{"compound": "gas-phase dissociative electron attachment e⁻ + GaCl2(NEtMe) → GaCl(NEtMe) + Cl⁻", "method": "r²SCAN-D4//ωB97X-D3(BJ)", "remark": "not checked against measurements", "thermochemical threshold energy at 0 K [eV]": 0.70}